Simulation summary

[HSE06] Ca4Hf4O11 (space group Pm, No. 6): calculated least direct gap = 1.52 eV
[r2SCAN] Sc3Al5O12 (space group Ia-3d): formation energy = -3.49 eV/atom
[HSE06] NaSi3BO8 (space group P-1, No. 2): calculated least direct gap = 7.39 eV
[G0W0@r²SCAN (with r²SCAN's spin-orbit coupling added)] BaLa2O4 (space group Fd-3m): calculated least direct gap by G0W0 with spin-orbit coupling = 5.21 eV, calculated excess of the least direct gap over the band gap by G0W0 with spin-orbit coupling = 0.00 eV
[r2SCAN] VFeCoGa (space group F-43m, No. 216): volume = 11.9 Å³/atom
[r²SCAN+rVV10] Ca6MoO8 (space group Fm-3m): volume = 14.0 Å³/atom
[LDA] TiPd3Pt4 (space group I4/mmm, No. 139): repulsion by spin fluctuations μₛ = 0.29
[r²SCAN+DMFT at 600 K with a fixed double counting] Ti2Fe4Al3 (space group P-3m1, No. 164): magnetic ions' share of the states at the poorer edge of the gap by DMFT, taken as 0 if there is no gap or a wide band sets it = 0.00 %, mean lasting moment of the Fe atoms by DMFT = 0.14 μB
[r²SCAN+U] SrFe2(P2O7)2 (space group P-1, No. 2): net magnetic moment = 0.00 μB/atom
[r2SCAN] (011) HfSbTe surface (space group Immm, No. 71): work function = 4.77 eV
[r²SCAN+rVV10] CaCu2O4 (space group I41/a, No. 88): density = 5.09 g/cm³, energy above competing phases = -86 meV/atom, cohesive energy = 4.68 eV/atom
[r2SCAN] Cs2LiVO4 (space group Cmc21, No. 36): formation energy = -2.45 eV/atom